Computed values

Crystal	Symmetry	Functional	Result
ScZr2Sn	Cmcm	r2SCAN	resistivity times mean free path along worst axis 149 ×10⁻¹⁶ Ω m²
VCo7	P-6m2, no. 187	r2SCAN	resistivity times mean free path along worst axis 12.1 ×10⁻¹⁶ Ω m²; spin polarisation of current 2 %